Calculated properties

Within DFT (PBEsol), a neutral vacancy on the Pd sublattice (site 3 of 4) in Mg2MoPd9 [P4/mmm] (48-atom cell, μ_i = μ_i(pure element)) is found to have a defect formation enthalpy ΔH_f of 1.6 eV. Within DFT (PBEsol), a (110) thin film of indium monophosphide (roughly 10 Å in thickness, outermost P sites occupied by N) (remark: doubtful: the gap is so narrow that the bands may be crossed or inverted) is found to have a calculated E_g (direct) of 0.176 eV. A Nb-on-Ga substitution in chalcopyrite silver selenogallate (1-in-8 replacement) was studied in r²SCAN+D3(BJ) (remark: doubtful: it includes the strain energy of another functional's geometry), where its substitutional energy equals 1.0 eV. Co3NiPt4 [I4/mmm] was studied in r2SCAN meta-GGA, where its DOS within ~0.2 eV of E_F equals 0.775 states/eV per atom, its electron spin polarization in an energy window around E_F equals -60.02 % and its max. atomic spin moment m_s equals 2.198 Bohr magnetons. A neutral vacancy on the Ti sublattice (site 1 of 2) in AlC2SiTi4 [P-6m2] (supercell size: 32 atoms) was studied in HISS, where its DOS within ~0.4 eV of E_F equals 0.297 states/eV per atom. Within DFT (PBEsol), a (010) thin film of AlNi5 (thickness ≈ 11 Å, indexed as {110} in the underlying cubic cell, Cu substituted for the outermost Ni) is found to have a work function φ of 4.6 eV. Within HSE06 hybrid DFT, AgAl2AuO4 [C2/m] (remark: doubtful: it includes the strain energy of another functional's geometry) is found to have a mixing enthalpy with respect to P63/mmc AgAlO2 and P63/mmc AuAlO2 of -18.30 meV/atom. Within HSE06 hybrid DFT, an Al-on-Sn substitution in La2O6SnSr [P2_1/c] (1-in-4 replacement) is found to have a calculated maximum gap around the Fermi energy of 2.747 eV, a calculated electronic gap between occupied and empty levels of 0.406 eV, a net spin magnetic moment per cell of 0.999 Bohr magnetons and a max. atomic spin moment m_s of 0.362 Bohr magnetons. In3MgSr [I-4m2] was studied in SCAN+rVV10, where its DOS within ~0.2 eV of E_F equals 0.253 states/eV per atom. Within HSE06 hybrid DFT, Ag2Au3Sr [P6/mmm] is found to have a DOS within ~0.4 eV of E_F of 0.338 states/eV per atom. A neutral vacancy on the La sublattice in LaP2Rh2 [P3_221] (30-atom cell, μ_i = μ_i(pure element)) was studied in BEEF-vdW (remark: doubtful: it includes the strain energy of another functional's geometry), where its defect formation enthalpy ΔH_f equals 3.5 eV. Within r²SCAN+SOC, Sc substituting for Sr (site 1 of 2) in BaSr2Cu [R3m] (1 in 14) is found to have a DOS within ~0.4 eV of E_F of 1.060 states/eV per atom. Within DFT (PBEsol), I4NbSe48Ta11 [P2] is found to have a directionally averaged hole effective mass (harmonic mean) of 0.793 m₀, a G_H of 8.16 GPa, a Young's modulus E in the Hill approximation of 21.88 GPa, a frequency of the highest optical mode at Γ in the computed cell of 307.1 cm⁻¹, a Hill-averaged Poisson ratio of 0.341 and a speed of sound (longitudinal, polycrystalline) of 2.315 km/s. PbSn5Te6 [C2/m] was studied in r2SCAN meta-GGA, where its volume per atom equals 33 Å3/atom. A Ge-on-Bi substitution (6-fold site) in laitakarite (Bi4Se3) [R-3m] (1-in-16 replacement) was studied in PET-OMAD-S+D3(BJ) (machine-learned potential), where its substitutional energy equals 0.1 eV. Within r²SCAN+rVV10, a neutral vacancy on the Zr sublattice in ordered ReO3-type F6FeZr (supercell size: 32 atoms) (remark: doubtful: the run may have ended in a false, metastable or unconverged electronic or spin state) is found to have a DOS within ~0.4 eV of E_F of 0.246 states/eV per atom and an electron spin polarization in an energy window around E_F of -6.30 %. Within HSE06 hybrid DFT, a neutral vacancy on the Mn sublattice in MnNaO6Si2 clinopyroxene (supercell size: 40 atoms) is found to have a calculated maximum gap around the Fermi energy of 1.671 eV, a calculated electronic gap between occupied and empty levels of 1.671 eV, a net spin magnetic moment per cell of 9 Bohr magnetons and a max. atomic spin moment m_s of 2.717 Bohr magnetons. An Ag-on-Au substitution (next to 1 Au, 4 Bi, 4 Cu and 1 Sn) in Au2BiCu2Sn [I4mm] (1-in-10 replacement) was studied in DFT (PBEsol), where its DOS within ~0.4 eV of E_F equals 0.343 states/eV per atom. N2TeZr2 [P6_3/mmc] was studied in r2SCAN meta-GGA, where its DOS within ~0.2 eV of E_F equals 0.091 states/eV per atom. Within MS-PBEl, BCuIr(100) surface [Fdd2] (8.6 Å slab) is found to have a DOS within ~0.2 eV of E_F of 0.349 states/eV per atom. Within r2SCAN meta-GGA, MnFe2Ge3 [Cmmm] is found to have a lattice constant a of 4.986 angstrom, a cell parameter along the b axis of 8.686 angstrom and a c lattice constant of 4.106 angstrom. Neutral C in an interstitial position in HfN5NbZr3 [I4mm] (supercell size: 50 atoms) was studied in r²SCAN+SOC (remark: doubtful: the cells may differ in a second way, such as a distortion that only some of them made, so their differences needn't come from the stated change), where its DOS within ~0.4 eV of E_F equals 0.266 states/eV per atom. Within DFT (PBEsol), Ba2Hf3O8 [C2/m] is found to have a volume per atom of 16 Å3/atom. Ge3LaRu(100) surface [I4mm] (8.8 Å slab) was studied in BLYP, where its work function φ equals 3.7 eV.